Task: estimate the BLYP result for substitutional Cl on the I site (site 2 of 2) in a sheet of Bi2 I2 S1 Se1 (1 out of 12) (remark: doubtful).
Answer: EA 4.2 eV

Q: What does DFT-r2SCAN give for the (100) facet of Pb1 S5 Sn4 (space group I4) (slab thickness = 4.6 Å)?
A: The EA is 4.0 eV.

Q: What does HSE03 give for the (100) facet of Ag2 Cu1 P1 S4 (space group I-4) (slab thickness = 8.3 Å)?
A: The EA is 3.9 eV.

Q: What does DFT-r2SCAN give for the (10-11) facet of Ba1 Bi1 Br1 Ca1 (space group R-3m) (slab thickness = 13.5 Å)?
A: The EA is 1.7 eV.

Q: What does DFT-HSE06 give for the (001) facet of Hf1 O5 Y2 (space group Cmcm) (slab thickness = 16.1 Å)?
A: The EA is 1.2 eV.

Task: estimate the DFT-r2SCAN result for a neutral Bi vacancy in a sheet of ZnBi2F12 (30-atom cell).
Answer: EA 9.6 eV

Task: estimate the DFT-PBEsol result for the (100) surface of Ca2CdAsSb (space group Cmc21) (6.6 Å film).
Answer: EA 3.8 eV

Q: What does DFT-HSE06 give for the (010) facet of F6 K3 La1 (space group C2/m) (slab thickness = 6.7 Å)?
A: The EA is 1.4 eV.

Task: estimate the DFT-PBEsol result for the (010) surface of Sc2AlNbO7 (space group Cm) (4.4 Å film).
Answer: EA 2.2 eV

Q: What does DFT-r2SCAN give for the (010) facet of ordered Sc2S0.5Te2.5 (space group C2/m) (slab thickness = 7.8 Å)?
A: The EA is 4.5 eV.

Q: What does DFT-PBEsol give for the (100) facet of ordered Ba0.5Ca0.5Te2 (space group P4/nbm) (slab thickness = 6.9 Å)?
A: The EA is 3.8 eV.

Task: estimate the HSE12s result for the (010) facet of monoclinic Sr2ScSbO6 (slab thickness = 8.5 Å).
Answer: EA 3.1 eV

Q: What does HISS give for the (100) facet of F4 Fr2 Mg1 (space group I4/mmm) (slab thickness = 4.2 Å)?
A: The EA is 0.9 eV.

Q: What does DFT (LDA) give for a (100)-oriented slab of Bi2 Ca1 F8 (roughly 8 angstroms thick, using the ordered phase's crystallographic axes, outermost fluorine atoms replaced by chlorine)?
A: The EA is 5.2 eV.

Task: estimate the PBEsol+U result for the (001) facet of Mg1 O3 Ti1 (space group P-1) (slab thickness = 10.1 Å).
Answer: EA 3.0 eV

Task: estimate the DFT-PBEsol result for the (100) facet of Mg2 O8 V3 (space group C2/m) (slab thickness = 9.8 Å).
Answer: EA 2.9 eV

Task: estimate the DFT (LDA) result for the (110) facet of Cd1 Na1 S3 Sb1 (space group C2/c) (slab thickness = 8.5 Å).
Answer: EA 4.3 eV

Q: What does HISS give for the (11-20) facet of ordered MgSe0.5Te0.5 (space group R-3m) (slab thickness = 8.0 Å)?
A: The EA is 3.4 eV.

Task: estimate the r2SCAN+rVV10+SOC result for a two-dimensional crystal of Mo1 Se1 Te1 (space group Imm2) (1 ML).
Answer: EA 4.0 eV

Q: What does DFT-r2SCAN give for the (100) facet of Hg3 S1 Te2 (space group Imm2) (slab thickness = 4.5 Å)?
A: The EA is 3.8 eV.

Q: What does DFT-PBEsol give for the (100) facet of ordered Cd0.2Hg0.8Te (space group I-4m2) (slab thickness = 9.2 Å)?
A: The EA is 4.3 eV.

Task: estimate the DFT-r2SCAN result for a (001)-oriented slab of Sn1 Sr2 (thickness ≈ 10 Å, Ba substituted for the outermost Sr).
Answer: EA 1.9 eV

Q: What does DFT-r2SCAN give for the (11-20) surface of Li4BaAs2 (space group R-3m) (11.1 Å film)?
A: The EA is 2.5 eV.

Q: What does rVV10 give for a two-dimensional crystal of 1T-CaI2 (4L)?
A: The EA is 3.2 eV.

Task: estimate the DFT-HSE06 result for the (001) facet of Ca1 P1 Zn1 (space group C2/m) (slab thickness = 12.5 Å).
Answer: EA 1.8 eV

Task: estimate the r2SCAN+D4 result for the (0001) facet of hexagonal LaBr3 (slab thickness = 11.1 Å).
Answer: EA 3.4 eV

Task: estimate the DFT-PBEsol result for the (001) facet of Li1 O6 Si2 Ti1 (space group C2/c) (slab thickness = 7.4 Å) (remark: doubtful).
Answer: EA 5.0 eV

Task: estimate the DFT-HSE06 result for the (10-10) facet of F6 Ni1 Pb1 (space group R-3) (slab thickness = 4.5 Å).
Answer: EA 5.9 eV

Q: What does DFT-HSE06 give for the (11-20) surface of MgZnS2 (space group P3m1) (7.8 Å film)?
A: The EA is 2.9 eV.

Q: What does DFT-r2SCAN give for the (11-20) facet of Au1 P1 Sr1 (space group P-6m2) (slab thickness = 4.3 Å)?
A: The EA is 2.7 eV.

Q: What does DFT-HSE06 give for the (100) facet of ordered Mg0.4Zn0.6S (space group Imm2) (slab thickness = 7.7 Å)?
A: The EA is 3.0 eV.

Q: What does MS1 give for a sheet of TiGeTe6 (space group C2/m) (2 layers)?
A: The EA is 4.4 eV.